Simulation summary

CsGaSI2 (P-1) by r2SCAN meta-GGA -> net magnetization 0.00 μB/atom
SrPd5 (P6/mmm) by r2SCAN meta-GGA -> net magnetization 0.00 μB/atom
La2Th2TlSb3 (P4/mmm) by r²SCAN+rVV10 -> net magnetization 0.00 μB/atom
Ta3SnH2 (P42/mmc) by r2SCAN meta-GGA -> net magnetization 0.00 μB/atom
cubic Na3PSe4 by r2SCAN meta-GGA -> net magnetization 0.00 μB/atom
Se6Br2 (C2) by r2SCAN meta-GGA -> net magnetization 0.00 μB/atom
ScAlB4 (Pbam) by r2SCAN meta-GGA -> net magnetization 0.00 μB/atom
NaBa2H2I3 (Imm2) by r2SCAN meta-GGA -> net magnetization 0.00 μB/atom
ScZr2Ru2Cu (P-3m1) by DFT (PBE) -> net magnetization 0.00 μB/atom
Li2PdGe2 (I41/amd) by r2SCAN meta-GGA -> net magnetization 0.00 μB/atom
Pb2(C2O4)Br2 (C2/m) by r2SCAN meta-GGA -> net magnetization 0.00 μB/atom
TlCu3Se2 (C2/m) by r²SCAN+rVV10 -> net magnetization 0.00 μB/atom
Ta2NiH (Cc) by r2SCAN meta-GGA -> net magnetization 0.00 μB/atom
ScGa2Al3 (P4/mmm) by DFT (PBEsol) -> net magnetization 0.00 μB/atom
NbS2Cl2 (P-1) by r²SCAN+rVV10 -> net magnetization 0.00 μB/atom
O3-NaRhO2 by r²SCAN+rVV10 -> net magnetization 0.00 μB/atom
MnFeO3 (P-1) by r²SCAN+U -> net magnetization 0.20 μB/atom
Be3Si2B2O10 (Pbcn) by r2SCAN meta-GGA -> net magnetization 0.00 μB/atom
LiI3 (R32) by r²SCAN+D4 -> net magnetization 0.00 μB/atom
TiSb2O5 (C2/c) by r2SCAN meta-GGA -> net magnetization 0.00 μB/atom
CsRuHgAs (Cmcm) by r2SCAN meta-GGA -> net magnetization 0.00 μB/atom
RbCl5 (Cm) by r²SCAN+rVV10 -> net magnetization 0.00 μB/atom
Rb2Ge2O5 (R-3c) by r²SCAN+rVV10 -> net magnetization 0.00 μB/atom
BiCuTe2 (P3m1) by DFT (PBE) -> net magnetization 0.00 μB/atom
ScTcC2 (P63/mmc) by r2SCAN meta-GGA -> net magnetization 0.00 μB/atom
MgZn2As2 (P-3m1) by HSE06 hybrid DFT -> net magnetization 0.00 μB/atom
NaMgHg2 (Fm-3m) by r2SCAN meta-GGA -> net magnetization 0.00 μB/atom
BSeBr (Pm) by r²SCAN+rVV10 -> net magnetization 0.00 μB/atom
InNb2CS2 (P-3m1) by r²SCAN+rVV10 -> net magnetization 0.00 μB/atom
WI4F2 (C2/m) by r²SCAN+rVV10 -> net magnetization 0.00 μB/atom
KH2Cl3 (Pmmn) by r²SCAN+rVV10 -> net magnetization 0.00 μB/atom
WAsSe (R-3m) by r2SCAN meta-GGA -> net magnetization 0.00 μB/atom